crystal & space group & method & result \\
\hline
InLaRu & Pnma & DFT (r2SCAN) & interband ε_2 at 3 eV 16; interband ε_2 at 5 eV 6.6 \\
CaMgPd2 & P4/mmm & DFT (r2SCAN) & interband ε_2 at 0.5 eV 43; interband ε_2 at 0.75 eV 42; interband ε_2 at 1 eV 20; interband ε_2 at 1.25 eV 10; interband ε_2 at 1.5 eV 7.5; interband ε_2 at 2 eV 10 \\
IrO4Ru & I41md & DFT (r2SCAN) & interband ε_2 at 3 eV 3.9; interband ε_2 at 5 eV 5.5 \\
Ag14InBi & P4/mmm & DFT (r2SCAN) & interband ε_2 at 3 eV 5.3; interband ε_2 at 5 eV 4.0 \\
HfPd4Sc3 & R-3m & DFT (r2SCAN) & interband ε_2 at 3 eV 4.3; interband ε_2 at 5 eV 14 \\
Sc5Pd4Al & P4/mmm & DFT (r2SCAN) & interband ε_2 at 0.5 eV 61; interband ε_2 at 0.75 eV 34; interband ε_2 at 1 eV 24; interband ε_2 at 1.25 eV 13; interband ε_2 at 1.5 eV 11; interband ε_2 at 2 eV 9.4 \\
Bi2GePd6 & Immm & DFT (r2SCAN) & interband ε_2 at 3 eV 11; interband ε_2 at 5 eV 5.9 \\
Ag2SrZn2 & P4/nmm & DFT (r2SCAN) & interband ε_2 at 3 eV 3.0; interband ε_2 at 5 eV 3.4 \\
NY3Zn & Pm-3m & DFT (r2SCAN) & interband ε_2 at 0.5 eV 29; interband ε_2 at 0.75 eV 18; interband ε_2 at 1 eV 14; interband ε_2 at 1.25 eV 13; interband ε_2 at 1.5 eV 11; interband ε_2 at 2 eV 17 \\
CoPd & Pmma & DFT (r2SCAN) & interband ε_2 at 3 eV 13; interband ε_2 at 5 eV 6.0 \\
Sc2Rh12P7 & P-6 & DFT (r2SCAN) & interband ε_2 at 3 eV 15; interband ε_2 at 5 eV 9.4 \\
BaIn4Mg6 & P-6m2 & DFT (r2SCAN) & interband ε_2 at 0.5 eV 59; interband ε_2 at 0.75 eV 54; interband ε_2 at 1 eV 45; interband ε_2 at 1.25 eV 40; interband ε_2 at 1.5 eV 35; interband ε_2 at 2 eV 33 \\
Ag12Ca & I4/mmm & DFT (r2SCAN) & interband ε_2 at 3 eV 1.3; interband ε_2 at 5 eV 4.1 \\
AlNi5Y12 & Immm & DFT (r2SCAN) & interband ε_2 at 3 eV 12; interband ε_2 at 5 eV 5.5 \\
Ni2Rh2Zn3 & C2/m & DFT (r2SCAN) & interband ε_2 at 0.5 eV 75; interband ε_2 at 0.75 eV 63; interband ε_2 at 1 eV 50; interband ε_2 at 1.25 eV 36; interband ε_2 at 1.5 eV 28; interband ε_2 at 2 eV 19 \\
CaInPd & P-62m & DFT (r2SCAN) & interband ε_2 at 3 eV 8.9; interband ε_2 at 5 eV 3.8 \\